Calculated properties

Formula & Symmetry & Case & Functional & Remark & Result \\
\hline
zinc-blende GeSi & F-43m & Pt on Si's site, ordered model, neutral, 1e20 defects/cm³ & r2SCAN + T-matrix and Boltzmann transport & this method missed its lab check; may not be converged in the phonon mesh; rough, as its electronic state depends on the k-points; the real, disordered material conducts heat much less well; rough, as an atom is too loosely held to be harmonic & lattice thermal conductivity at 300 K with defect scattering from the mass difference only 41.2 W/(m K); κL (300 K, defect IFC perturbation only) 24.7 W/(m K) \\
Ru & P63/mmc & nitrogen displaced off-center from the ruthenium lattice site & PBEsol & not checked against measurements & formation energy relative to the most stable N site 1.99 eV \\
low-density amorphous structure of InGaZnO4 at 4.75 grams per cubic centimetre & - & O atom (bonded to 2 Ga and 1 Zn; 2.89 Å from the defect) at an O vacancy holding two H (charge 0; as two H on metals; the missing O was bonded to 1 In, 1 Ga and 1 Zn; nearest metals Ga at 2.0 Å, Zn at 2.2 Å, In at 2.2 Å, Ga at 3.0 Å and Zn at 3.7 Å) & LAK on r2SCAN geometries & such values missed their lab check; a learned potential made the glass & ¹⁷O quadrupolar coupling constant C_Q 4.50 MHz \\
Si(001)-(2×1):H with non-rebonded SB steps & - & reaction BCl3(g) + H* → BCl2* + HCl(g) (exchange with a surface group; the two bonds swap partners) at a surface Si atom at a step's edge, periodic surface cell, 4.73 nm² & RPBE//r2SCAN+rVV10 & not checked against measurements & activation energy with respect to the adsorbed reactant 2.44 eV; transition state energy with respect to the isolated reactants 2.65 eV; activation energy of the reverse reaction starting from the adsorbed products 1.50 eV; energetic span δE, max(Ej − Ei) with state j after state i, desorption included 2.65 eV \\
a-InGaZnO (In:Ga:Zn = 3:1:2) & - & In atom (bonded to 4 O; 3.01 Å from the defect) at an O vacancy holding one H (charge -1; as H on metal; the missing O was bonded to 3 In; nearest metals In at 1.5 Å, In at 2.2 Å, Ga at 2.5 Å, In at 2.7 Å and In at 3.5 Å) & HSE06 on r2SCAN geometries & such values missed their lab check, which had only other elements; a learned potential made the glass; it may ionize in a larger cell; metals trap two of the electrons, and in HSE06 such forms are almost never as stable as charge +1; includes a lasting rearrangement of the glass & ¹¹⁵In NMR quadrupolar coupling parameter C_Q 254 MHz \\
a-InGaZnO (In:Ga:Zn = 1:3:6) & - & Zn atom (neighbours O at 1.95, 2.03, 2.09, 2.09 and 2.21 Å; nearest metal Zn at 2.67 Å; 2.82 Å from the defect) at interstitial H (charge +1; as a hydroxyl; nearest metals Zn at 2.4 Å, Zn at 2.5 Å, Zn at 2.6 Å, Zn at 2.8 Å and Zn at 2.9 Å) & HSE06 ΔSCF on r2SCAN geometries & not checked against measurements; a learned potential made the glass; includes a lasting rearrangement of the glass; without the cell's charged background, about 0.2 eV higher per unit of positive charge & ΔBE(Zn 2p) relative to the Zn mean in the defect-free film -0.28 eV \\
hydrolytic cleavage of the silicon–oxygen bond of the SiO2 model compound Si(OH)3-OSi(OH)3 facilitated by aqueous HF & - & 3 additional explicit waters, etchant concentration 1 mol/L, associative mechanism, alternative to the lowest-energy path located & ωB97M-V/SMD//B3LYP-D4 & this method missed its lab check & effective activation Gibbs energy at 25 °C (maximum rise above the lowest preceding minimum, reactants included) 91.3 kJ/mol \\
Cu & Fm-3m & interstitial-interstitial N–O complex, pair at 4.34 Å in a cell of 108 lattice sites, no bridging host atoms, 6 Cu in the first shell of N, 6 in that of O & PBEsol on rescaled r2SCAN geometries & not checked against measurements; may not be converged with the k-mesh & binding energy Eb (positive values indicate an attractive interaction) 0.013 eV \\